DFT results

Cu2CdSiSe3S in Cm / r2SCAN / average self-force constant of Cu: 60 N/m / average self-force constant of Cd: 84 N/m / average self-force constant of Si: 233 N/m / average self-force constant of Se: 145 N/m / average self-force constant of S: 159 N/m
α-sodium aluminum hexahydride / r2SCAN / average self-force constant of Na: 40 N/m / average self-force constant of Al: 222 N/m / average self-force constant of H: 63 N/m
Be4O7Te in F-43m, cubic / r2SCAN / average self-force constant of Be: 269 N/m / average self-force constant of Te: 807 N/m / average self-force constant of O: 315 N/m
strontium nitride fluoride in Fd-3m, cubic / r2SCAN / average self-force constant of Sr: 110 N/m / average self-force constant of N: 106 N/m / average self-force constant of F: 32 N/m
magnesium manganese sulfide (Mg3MnS4) in P2/c, monoclinic / r2SCAN / average self-force constant of Mg: 76 N/m / average self-force constant of Mn: 65 N/m / average self-force constant of S: 105 N/m
barium calcium arsenide (BaCa2As2) in P-3m1, trigonal / r2SCAN+rVV10 / average self-force constant of Ba: 54 N/m / average self-force constant of Ca: 80 N/m / average self-force constant of As: 79 N/m
strontium nickel oxide (Sr3Ni2O6) in R-3c, rhombohedral / r2SCAN+U / average self-force constant of Sr: 138 N/m / average self-force constant of Ni: 329 N/m / average self-force constant of O: 168 N/m
Ag2CrO4 in Fd-3m / r2SCAN / average self-force constant of Ag: 54 N/m / average self-force constant of Cr: 875 N/m / average self-force constant of O: 215 N/m